Simulation summary

Task: estimate the r2SCAN result for Ca2NiIrZn (Imm2).
Answer: R(450 nm) 45 %, R(550 nm) 46 %, R(633 nm) 50 % and R(650 nm) 51 %

Q: What does r2SCAN give for ScY₃La₁₂ (P4/mmm, no. 123)?
A: The theoretical band gap is 0.00 eV.

Task: estimate the HSE06 result for PbTiS2 (R-3m).
Answer: maximum absolute local magnetic moment on Ti (atomic-sphere integration) 0.47 Bohr magnetons

Q: What does r²SCAN+rVV10 give for Tb₂Cs₃Br₉ (R3̄c, no. 167)?
A: The B/G is 2.07, the longitudinal sound velocity is 2.38 km s⁻¹, the transverse acoustic velocity is 1.29 km s⁻¹, the mean sound speed is 1.44 km s⁻¹, the Debye temperature θ_D is 130 K and the minimal lattice thermal conductivity (k_min) is 0.25 W/(m K).

Task: estimate the r²SCAN+rVV10 result for Cs3PSe4 (Pnma).
Answer: rigidity modulus 6.0 GPa, tensile modulus 16.1 GPa, Poisson ratio 0.34, theoretical density 4.23 g/cc, B 16.7 GPa and A^U 0.13

Q: What does r2SCAN give for LaY3 (P-6m2)?
A: The C_abs/V of a small sphere in water (400–700 nm) is 18 μm²/μm³ and the C_abs/V of a small sphere in water (700–1350 nm) is 4.7 μm²/μm³.

Task: estimate the r²SCAN+U result for BaNi₂P₂O₈ (R3̄, no. 148).
Answer: bulk modulus K 82 GPa

Task: estimate the r²SCAN+rVV10 result for La₇SiBi₂N₂ (I4/mmm, no. 139).
Answer: ρλ along the worst axis 80.2 ×10⁻¹⁶ Ω m²

Task: estimate the r²SCAN+U result for NiFe₃Cr₂P₆O₂₄ (P1, no. 1).
Answer: mean Ni Bader volume 8.0 Å³, mean Fe Bader volume 7.5 Å³, mean Cr Bader volume 8.7 Å³, mean P Bader volume 2.8 Å³ and mean O Bader volume 14.6 Å³

Q: What does r2SCAN give for ScBiGeO₅ (C2/c, no. 15)?
A: The electron effective mass m_n* (density of states) is 2.0 m_0, the 300 K effective density of conduction-band states N_C is 7e+19 per cm³, the energy distance from the lowest conduction band to the next is 1.02 eV, the hole effective mass m_p* is 1.5 m_0, the m_dh* is 1.8 m_0 and the effective DOS N_v (T = 300 K) is 5.9e+19 per cm³.

Q: What does r²SCAN shifted to the HSE06 gap give for K₂CaSi₂O₈C (P6₃22, no. 182)?
A: The long-wavelength refractive index is 1.56, the clamped-ion dielectric permittivity ε(∞) is 2.43, the refractive index at 589 nm is 1.57, the optical birefringence (λ → ∞) is 0.042, the birefringence at 589 nm is 0.044 and the V_d is 73.

Task: estimate the r2SCAN result for Zn₄Ag₂Ba (I4/mmm, no. 139).
Answer: imaginary part of the dielectric constant due to interband transitions at 3 eV 12 and imaginary part of the dielectric constant due to interband transitions at 5 eV 3.1

Q: What does r2SCAN give for Pt₂Ir₄Rh₃ (C2/m, no. 12)?
A: The imaginary part of the dielectric constant due to interband transitions at 3 eV is 16 and the imaginary part of the dielectric constant due to interband transitions at 5 eV is 4.4.

Task: estimate the r2SCAN result for Al₃PtPd₂Zr₃ (P6̄2m, no. 189).
Answer: theoretical band gap with SOC 0.00 eV

Task: estimate the r²SCAN+U result for CoCm2(SO4)2(TeO3)2 (P-1).
Answer: net magnetic moment 3 μB per formula unit and μ_0M_s 0.12 T

Task: estimate the r²SCAN+rVV10 result for ZrIBr (P2₁/m, no. 11).
Answer: m*_e (∥ layers) 0.59 m_0, electron effective mass m_n* (density of states) 1.8 m_0, 300 K effective density of conduction-band states N_C 6.2e+19 per cm³, energy distance from the lowest conduction band to the next 1.05 eV, hole effective mass m_p* 0.86 m_0 and in-plane hole effective mass m*_h,∥ 0.81 m_0

Q: What does r²SCAN+rVV10 give for Bi₄AlSr₄ (P4₂/nmc, no. 137)?
A: The magnitude of the Al quadrupole coupling constant is 0.881 MHz, the highest NQR transition frequency for Al is 0.264 MHz, the V_zz(Bi) is 35.2 ×10²¹ V/m², the Bi-site field-gradient asymmetry parameter is 0.23, the magnitude of the Bi quadrupole coupling constant is 360 MHz and the highest NQR transition frequency for Bi is 59.7 MHz.

Task: estimate the r²SCAN+rVV10 shifted to the HSE06 gap result for ordered Rb₀.₅K₀.₅ZnAs (P3̄m1, no. 164).
Answer: theoretical absorption onset relative to the band gap 0.02 eV, photon energy at which the direct absorption coefficient reaches 10 μm⁻¹ 1.90 eV, optical absorption coefficient for vertical transitions at a wavelength of 589 nm 12 per μm and theoretical maximum power conversion efficiency of a 0.5 μm thick solar cell from direct absorption 32.0 %

Task: estimate the r2SCAN result for Pt₃NiLa₄ (Pmm2, no. 25).
Answer: interband ε_2 averaged over 800–2500 nm 17

Q: What does r²SCAN+rVV10 give for KPbGeBr5 (C2/c)?
A: The V_zz(K) is 1.37 ×10²¹ V/m², the K-site field-gradient asymmetry parameter is 0.30, the magnitude of the K quadrupole coupling constant is 2.00 MHz, the highest NQR transition frequency for K is 1.01 MHz, the V_zz(Pb) is 19.2 ×10²¹ V/m² and the Pb-site field-gradient asymmetry parameter is 0.36.

Q: What does r2SCAN give for TmLiSiO₄ (Pnma, no. 62)?
A: The elastic constant C44 is 45.9 GPa, the elastic constant C55 is 55.0 GPa and the elastic constant C66 is 58.3 GPa.

Q: What does r2SCAN give for Ba₄GeBi (C2/c, no. 15)?
A: The N(E_F) including spin-orbit coupling is 0.46 per eV per atom.

Q: What does r2SCAN give for BeHfSi (P6₃/mmc, no. 194)?
A: The real part of the dielectric function at 633 nm is 5.1 and the imaginary part of the dielectric constant at a wavelength of 633 nm is 20.

Task: estimate the r2SCAN result for Sr2Cu4Ge3Sb (P-4m2).
Answer: C_abs/V of a small sphere in water (400–700 nm) 23 μm²/μm³ and C_abs/V of a small sphere in water (700–1350 nm) 6.3 μm²/μm³